{"compound": "tetragonal Y₂AsO₂", "space_group": "#139", "method": "SCAN+rVV10", "average DOS within approximately ±0.2 eV of the Fermi level [states/eV per atom]": 0.148}
{"compound": "trigonal Sc₂Cu₂GeSn", "space_group": "#156", "method": "GGA-PBEsol", "average DOS within approximately ±0.2 eV of the Fermi level [states/eV per atom]": 0.200, "VRH shear modulus G [GPa]": 66.76, "VRH-averaged elastic modulus E [GPa]": 164.9, "single-crystal elastic constant C11 [GPa]": 202.6, "single-crystal elastic constant C12 [GPa]": 83.13, "single-crystal elastic constant C13 [GPa]": 53.30}
{"compound": "monoclinic Cd₃PCl₃", "space_group": "#6", "method": "r2SCAN+SOC", "m_h* (harmonic average over directions) [m_e]": 0.383}
{"compound": "Mg2CdZnSe4", "space_group": "R3m", "method": "PBEsol+D3(BJ)", "electron effective mass m* [m_e]": 0.22}
{"compound": "monoclinic Tl₂HSBr", "space_group": "#11", "system": "under uniaxial strain of +1% in the [100] direction", "method": "RS-DDH", "calculated direct band gap [eV]": 2.776}
{"compound": "tetragonal ZnAgIn", "space_group": "#129", "method": "GGA-PBEsol", "lowest zone-centre optic mode frequency (negative when imaginary) [cm-1]": 45.87}
{"compound": "orthorhombic Ti₂O", "space_group": "#63", "method": "SCAN", "average DOS within approximately ±0.2 eV of the Fermi level [states/eV per atom]": 0.378}
{"compound": "orthorhombic Ir₃Mg", "space_group": "#65", "method": "r2SCAN+SOC", "volume [Å³/atom]": 14.4}
{"compound": "trigonal SrAg₂S₂", "space_group": "#164", "method": "HSE", "single-crystal elastic constant C13 [GPa]": 38.10, "single-crystal elastic constant C33 [GPa]": 92.66, "single-crystal elastic constant C44 [GPa]": 25.54, "ν (Hill average)": 0.295, "polycrystalline longitudinal sound velocity [km/s]": 4.149, "polycrystalline shear wave velocity [km/s]": 2.235}
{"compound": "tetragonal Mg₂Y", "space_group": "#139", "method": "OFR2", "average DOS within approximately ±0.2 eV of the Fermi level [states/eV per atom]": 0.907, "mean magnitude of the group velocity on the Fermi surface [10⁵ m/s]": 4.287}
{"compound": "Ta2WV", "space_group": "P4/mmm", "method": "LAK", "volume [Å³/atom]": 17.1}
{"compound": "tetragonal WCo₂Ni", "space_group": "#123", "method": "MACE-MPA-0 (machine-learned potential)", "remark": "without LO-TO splitting", "highest optical phonon frequency at Γ [cm-1]": 254}